Simulation summary

a-SiO₂, one Kr atom, at one cell's bottleneck, in a ring of 9 Si and 9 O atoms, centred 2.18 Å from the nearest atom of the undisturbed glass, closest contact Kr to O 2.70 Å | transition-state theory on r2SCAN+rVV10 (remark: not checked against measurements; a learned potential made the glass; may hold only below about 10^5 Pa; uncertain by an order of magnitude or more) | log10(P in mol/m/s/Pa) for the given cell, dilute-gas regime, 25 °C -42.2